HSE06 predicts that tetragonal O4RhTa [I41md] has a calculated least direct gap of 2.75 eV and a calculated band gap with spin-orbit coupling of 2.72 eV.